Calculated properties

Calculations on the oxidative addition reaction Co(CO)$_2$(NO) + HBr → CoHBr(CO)$_2$(NO) in the gas phase with r2SCAN-D4//ωB97X-D3(BJ) (remark: the same calculation in ωB97M-V missed its lab check on transition metals' reaction enthalpies; spin-contaminated; the path may end in a higher isomer of the product) yield a reaction enthalpy at 298 K of -65.3 kJ/mol.

Calculations on the aqueous cleavage of the Si-O bond of Si(OH)3-OC(O)CH3 (a cluster model of deposited SiO2) by water (associative pathway in pure water, 3 extra explicit H2O) with LC-ωPBE-D3(BJ)/SMD//B3LYP-D4 (remark: this method missed its lab check; no saddle was found, so a constrained structure stands in for it) yield a Gibbs energy of the second transition state relative to the separated reactants (Si-O breaks and H transfer, 25 °C) of 43.5 kJ/mol.

With rev-vdW-DF2 on r2SCAN+rVV10 geometries, we obtain for single Zn atom on free-standing monolayer 1H-MoTe$_2$ with a single Mo vacancy (remark: not checked against measurements; a trap on the path costs more to leave) a barrier to pass through the sheet from where it lands of 0.19 eV.

With G0W0@ωB97X-D3(BJ)//ωB97X-D3(BJ), we obtain for gaseous PF2Br (name: bromodifluorophosphine) a binding energy of occupied level 1 (counted from the highest, with levels of like energy grouped) of 11.0 eV, a binding energy of occupied level 2 (counted from the highest, with levels of like energy grouped) of 11.6 eV, a binding energy of occupied level 3 (counted from the highest, with levels of like energy grouped) of 11.8 eV, a binding energy of occupied level 4 (counted from the highest, with levels of like energy grouped) of 15.1 eV, a binding energy of occupied level 5 (counted from the highest, with levels of like energy grouped) of 16.1 eV and a binding energy of occupied level 6 (counted from the highest, with levels of like energy grouped) of 16.7 eV.

Calculations on gaseous Co(CO)(NO)(NMe3) (name: carbonyl(nitrosyl)(trimethylamine)cobalt) with ωB97M-V//ωB97X-D3(BJ) (remark: spin-contaminated) yield a change in the cation's energy on relaxing from the neutral's geometry of -0.29 eV.

Calculations on a C atom (in C7H9Mn; bonded to 2 H and 2 C) of the adsorbed product of the step Si-H* + Mn(EtCp)2 → Si-Mn(EtCp)* + EtCpH on H/Si(100)-(2×1) (1 ML, one H per dimer atom) (surface coverage 0.85 nm⁻²) with HSE06 ΔSCF on r2SCAN+rVV10 geometries (remark: not checked against measurements; the free molecule's spin state is unsure; the product may have lower forms) yield a core-level C 1s binding-energy shift (relative to C bonded to 4 H in gaseous CH4) of -0.81 eV.

Calculations on ZrO$_2$ (polar orthorhombic, Pca2_1) co-doped with La on 3.12% and Sc on 3.12% of cation sites, with charge-compensating vacancies on 1.56% of the O sublattice (stress-free, one Zr$_{30}$LaScO$_{63}$ SQS, homogeneous ferroelectric reversal, oxygen shifting across the cation planes via the Pbcm phase) with r2SCAN+rVV10 (remark: this method missed its lab check; real films switch at far lower fields) yield an intrinsic coercive field from the path's steepest slope (forward) of 14.1 MV/cm and an intrinsic coercive field from the path's steepest slope (backward) of 14.3 MV/cm.

Calculations on the gas-phase oxidative addition RuCl2(CO)2 + SiH2Cl2 → RuH(SiHCl2)Cl2(CO)2 with ωB97X-D3(BJ) (remark: a species has a lower, rearranged form; a species has a lower isomer) yield a Si-H distance (broken bond, in the product) of 3.59 Å, a Si-H Mayer bond order (broken bond, in the product) of 0.00, a Ru-Si distance (new bond in the product) of 2.38 Å, a Ru-Si Mayer bond order (new bond in the product) of 0.84, a Ru-H distance (new bond in the product) of 1.57 Å and a Ru-H Mayer bond order (new bond in the product) of 0.81.

Calculations on O$_{N}$-O$_{N}$ in hexagonal BN (at the measured lattice, charge -1, spin 1/2, about C1 symmetry, nucleus: B with 3 N at 1.44 to 1.48 Å, 3.47 Å from the atom with the most spin) with r2SCAN on HSE06 geometries (remark: in a test radical the isotropic part was over 25% off the all-electron value) yield an isotropic ¹¹B hyperfine coupling a of 5.60 MHz and an axial ¹¹B hyperfine coupling b (A∥ = a + 2b) of 2.24 MHz.

Calculations on an O atom (bonded to 3 In and 1 Ga; 3.49 Å from the defect) at an O vacancy holding one H (charge -1; as H on metal; the missing O was bonded to 1 In and 2 Ga; nearest metals Ga at 1.7 Å, In at 1.9 Å, Ga at 2.1 Å, Ga at 3.1 Å and Ga at 3.6 Å) in a-InGaO (In:Ga = 1:5) with r²SCAN (remark: such values missed their lab check; a learned potential made the glass; metals trap two of the electrons, and in HSE06 such forms are almost never as stable as charge +1) yield a quadrupole coupling C_Q of ¹⁷O of 2.40 MHz and a field-gradient asymmetry η of 0.86.

With PBEsol on HSE06 geometries, we obtain for Al$_{Ga}$-Mn$_{Ga}$ in wurtzite GaN (#186) (charge 0, spin 2, about Cs symmetry, nucleus: Al with 4 N at 1.87 to 1.90 Å, part of the defect, 3.2 Å from the atom with the most spin) (remark: the isotropic part lacks core polarization) an isotropic ²⁷Al hyperfine coupling a of 3.96 MHz and an axial ²⁷Al hyperfine coupling b (A∥ = a + 2b) of 0.57 MHz.

With r²SCAN, we obtain for an O vacancy with added NH near the interface of amorphous SiO2 on amorphous InGaZnO4 (3.3 Å into the amorphous InGaZnO4 from interface 1) (remark: one site in one model; shallow levels aren't counted; the passivant doesn't stay bonded at the defect; includes a wider rearrangement of the stack; a more oxidized form may be more stable; its depth differs with its charge) a stable charge with the Fermi level at the VBM of amorphous InGaZnO4 of 6 e.

Calculations on Ca-doped ZnO (P63mc, 1.39% of Zn sites substituted, 5.9×10²⁰ cm⁻³) (neutral dopants arranged periodically, fixed undoped r2SCAN cell, without spin-orbit interaction) with LAK on r2SCAN geometries (remark: not checked against measurements) yield a number of free carriers per dopant in the host's bands of 0.00.

With PBEsol ΔSCF on r2SCAN geometries, we obtain for Al$_{Zr}$-Al$_{Zr}$ in monoclinic ZrO$_2$ (charge 0, atom: O with 1 O at 1.48 Å, 1 Al at 1.87 Å and 1 Zr at 2.38 Å, 1.9 Å from the defect) (remark: such values missed their lab check) a core-level O 1s binding-energy shift (relative to the same site in the perfect crystal) of 1.94 eV and a core-level O 1s binding-energy shift (relative to the mean over O's sites in the perfect crystal) of 2.16 eV.

With rev-vdW-DF2, we obtain for Pt on S's site in free-standing monolayer 1T-HfS2 (remark: a lower bound, as the guest's own compounds aren't counted; not checked against measurements) a formation energy when neutral (Hf-rich, with Pt from fcc Pt) of -0.16 eV and a formation energy when neutral (S-rich, with Pt from fcc Pt) of 2.20 eV.

With harmonic transition-state theory on rev-vdW-DF2, we obtain for the NH$_3$* + O* → NH$_2$* + OH* step on the (100) surface of Ir (remark: this method missed its lab check on barriers; a lower minimum lies just before the saddle) a log10 of the forward rate constant in s⁻¹ (200 °C, per site at unit coverages) of 7.0, a log10 of the forward rate constant in s⁻¹ (300 °C, per site at unit coverages) of 7.8 and a log10 of the forward rate constant in s⁻¹ (400 °C, per site at unit coverages) of 8.4.

Calculations on Si$_2$H$_6$ adsorbed on the Si-terminated CoSi$_2$(111) surface pre-covered by 9.0 Cl nm⁻² (periodic surface cell of 1.12 square nanometres) with rev-vdW-DF2 (remark: this method missed its lab check on clean surfaces; the surface itself rearranges; may include a further rebuilding of the surface) yield an adsorption energy (negative if bound) of -0.26 eV and a change in adsorption energy from the clean surface (positive if weaker) of 0.09 eV.

With r2SCAN-D4/SMD//B3LYP-D4, we obtain for NH$_3$-promoted Si–N hydrolysis of the silicon nitride model cluster Si(NH$_2$)(OH)$_2$-N(SiH$_3$)$_2$ in water (3 additional explicit water molecules, 1 M etchant, associative mechanism) (remark: this method missed its lab check) a Gibbs energy of the reactant complex relative to the separated reactants (25 °C) of 2.9 kJ/mol, a Gibbs energy of the first transition state relative to the separated reactants (Si-O forms and H transfer, 25 °C) of 43.1 kJ/mol, a Gibbs energy of the first intermediate relative to the separated reactants (adduct, 25 °C) of 40.2 kJ/mol, a Gibbs energy of the second transition state relative to the separated reactants (H transfer, 25 °C) of 46.9 kJ/mol, a Gibbs energy of the second intermediate relative to the separated reactants (adduct, 25 °C) of 0.8 kJ/mol and a Gibbs energy of the third intermediate relative to the separated reactants (adduct, 25 °C) of 45.7 kJ/mol.

Calculations on thermal ALD of TiN on N/Ti-terminated TiN(100) from Ti(CH3)2Cp2, then NH3 (doses: 10 Pa for 2 s then 100 Pa for 10 s, with 5 s purges) with a mean-field microkinetic model on optB88-vdW//rev-vdW-DF2 (worse than guessing on published processes) (remark: this model missed its lab check; the model lacks some of a nitride's states, so a lack of growth may be false; the model has no sink for the precursor's carbon, so any that stays limits growth; no growth of TiN; that may be false, as this functional puts deposition too far uphill) yield a net N growth per cycle (100 °C) of 0.00 atoms/nm² and a net Ti growth per cycle (100 °C) of 0.00 atoms/nm².

Calculations on the Os$_{N}$ defect in Ta$_5$N$_6$ (#193) with RPBE on r2SCAN geometries (remark: not checked against measurements) yield a solution energy (against bulk Os and N2) of 4.90 eV.

With ωB97M-V/C-PCM//B3LYP-D4, we obtain for the aqueous cleavage of the Si-N bond of Si(SiH3)3-NHSiH3 (a cluster model of silicon-rich nitride) by F⁻ (3 additional explicit water molecules, 1 M etchant, associative mechanism) (remark: this method missed its lab check; the change with temperature is unreliable; the vibrations don't confirm a saddle; ωB97M-V's Si-N barriers are far below those from measured etch rates) a log10 of the Eyring rate per bond in s⁻¹ (80 °C, 1 mol/L of etchant) of -0.5.

With HSE06 at r2SCAN's lattice, we obtain for the H$_{i}$ defect in alpha-quartz GeO$_2$ (charge +1, C1 symmetry, local vibrational mode: the 3rd highest of 3, a bend or wag of H across its bond to O, in a phonon gap) (remark: its lab check passed, but had no case like this) a harmonic wavenumber of 704 cm-1.

With r²SCAN, we obtain for an O atom (bonded to 2 In and 2 Ga at 1.93 to 2.26 Å) in amorphous In-Ga-Zn oxide (In:Ga:Zn = 2:3:1) (defect-free, quenched sample 5) (remark: such values missed their lab check; a learned potential made the glass) a quadrupole coupling C_Q of ¹⁷O of 2.41 MHz and a field-gradient asymmetry η of 0.87.

Calculations on water-solvated SiF$_3$-OGa(OH)$_2$(H$_2$O) (initial state, bond at the dash not yet attacked) with ωB97M-V/SMD//B3LYP-D4 yield a Si-O Wiberg bond order (bond to the leaving group) of 0.90, an intrinsic atomic orbital charge on the central Si of 2.12 e, an intrinsic atomic orbital charge on the leaving O of -1.02 e, a HOMO energy of -11.111 eV and a LUMO energy (may be a diffuse state) of 0.315 eV.

With HSE06, we obtain for C$_{O}$-S$_{O}$ in baddeleyite-type HfO$_2$ (charge +1, spin 1/2, on the O site with 3 Hf at a mean 2.08 Å and the O site with 3 Hf at a mean 2.08 Å, about C1 symmetry, nucleus: Hf with 6 O at 2.04 to 2.23 Å and 1 C at 2.37 Å, 2.37 Å from the atom with the most spin) (remark: the isotropic part lacks core polarization) an isotropic ¹⁷⁷Hf hyperfine coupling a of 65.7 MHz and an axial ¹⁷⁷Hf hyperfine coupling b (A∥ = a + 2b) of 7.59 MHz.

With LDA, we obtain for a parallel WSi$_2$N$_4$ bilayer with the top layer displaced halfway from AbBcBbA BcCaCcB to AbBcBbA CaAbAaC registry (under a normal load of 4 GPa, stacking sequence read from the bottom, uppercase = anion) (remark: not checked against measurements) an energy (enthalpy) relative to AbBcBbA BcCaCcB stacking of 25.88 meV per unit cell and an interlayer spacing between the facing atomic planes of 2.767 Å.

With r²SCAN, we obtain for an ordered alloy formed by replacing 1 out of every 16 Ge atoms with B in Ge (#227) (electrically neutral F-43m cell of Ge$_{15}$B, shear loading along [11-2] on (111), fully relaxed apart from the imposed shear) a volume change (at 1.4% shear strain) of 0.0 %, a volume change (at 3.5% shear strain) of 0.0 %, a volume change (at 7% shear strain) of -0.1 %, a volume change (at 10.5% shear strain) of -0.1 %, a volume change (at 14% shear strain) of -0.2 % and a volume change (at 17.5% shear strain) of -0.2 %.

Calculations on polar orthorhombic (Pca21) Hf0.5Zr0.5O2 with Ba on 3.12% of the cation sites and W on 3.12% of the cation sites (stress-free, one quasi-random Hf15Zr15BaWO64 cell, uniform polarization reversal through the tetragonal structure) with r2SCAN+rVV10 (remark: the tetragonal structure is no minimum here, so the path may pass by others) yield a mean travel of the anions relative to the cations of 0.570 Å and an effective charge of an anion over its travel of -1.95 e.

Calculations on GaN with dual cation substitution by Mg (12.5%) and Mo (4.17%) in the layered-hexagonal (h-BN-type) phase, layers held planar (fully relaxed Ga$_{40}$Mg$_6$Mo$_2$N$_{48}$ supercell, one special quasi-random structure) with LDA (remark: not checked against measurements) yield an energy relative to the wurtzite phase of 322.0 meV per formula unit.

Calculations on the Na$_{Mg}$ defect in ordered Mg$_{0.5}$Zn$_{0.5}$Se (#115) (ordered phase of the alloy) with r2SCAN+rVV10 with HSE06 band edges (remark: this method missed its lab check) yield a highest stable charge of 1 e and a lowest stable charge of -1 e.

Calculations on the band of the symmetric Ru-C stretch of C bonded to O and Ru (mixed with the symmetric Ru-C stretch of C bonded to three C and Ru; skeletal bend at C bonded to three C and Ru; one mode per cell) at the reacting site after the step Ru(dmbd)(CO)3 → Ru(dmbd)(CO)2* + CO (dmbd = 2,3-dimethylbutadiene) on hydroxylated α-Al$_2$O$_3$(0001) surface with 15.3 bridging OH groups per nm² (slab model with a cell area of 1.4 nm²) with rev-vdW-DF2 (remark: such values missed their lab check in r2SCAN+rVV10; the product may have lower forms) yield a harmonic wavenumber of 479 cm-1.

With binary-encounter-Bethe (BEB) theory on G0W0 levels//ωB97X-D3(BJ), we obtain for gaseous BrO2 (name: bromine dioxide) (remark: not checked against measurements) an electron-impact ionization rate coefficient (Maxwellian electrons, kT = 2 eV) of 8.8e-17 m³/s, an electron-impact ionization rate coefficient (Maxwellian electrons, kT = 3 eV) of 8.8e-16 m³/s, an electron-impact ionization rate coefficient (Maxwellian electrons, kT = 5 eV) of 6.7e-15 m³/s and an electron-impact ionization rate coefficient (Maxwellian electrons, kT = 10 eV) of 3.9e-14 m³/s.